| Formula | Space group | System | Method | Remark | Result |
|---|---|---|---|---|---|
| dipalladium silicide | P-62m | freestanding NW (wire axis ∥ [0001], D = 0.45 nm), 4 atoms per unit cell, composition Pd2Si2 | RPBE on rescaled r²SCAN geometries | not checked against measurements; partly reconstructed from the ideal cut | excess energy over the bulk crystal (0 K, surplus atoms referred to diamond Si) 1.082 eV/atom; excess energy per nominal surface area (0 K, surplus atoms referred to diamond Si) 1.35 J/m² |
| iridium monosilicide | Pnma | unsupported (101) film with a thickness of 0.42 nm, made, slab of 6 atomic layers cleaved to leave Ir 0.21 Å above the underlying Si plane on each face | r2SCAN | not checked against measurements; partly reconstructed from the ideal cut | excess energy over the bulk crystal (0 K) 0.836 eV/atom; excess energy per nominal surface area (0 K) 1.96 J/m² |
| intermetallic IrAl | Pm-3m | unsupported (110) film with a thickness of 0.85 nm, made, 4-layer slab | RPBE on rescaled r²SCAN geometries | not checked against measurements | excess energy over the bulk crystal (0 K) 0.353 eV/atom; excess energy per nominal surface area (0 K) 1.74 J/m² |
| platinum | Fm-3m | freestanding NW (wire axis ∥ [100], D = 0.63 nm), 8 atoms per period | RPBE on rescaled PBEsol geometries | not checked against measurements | excess energy over the bulk crystal (0 K) 1.137 eV/atom; excess energy per nominal surface area (0 K) 1.82 J/m² |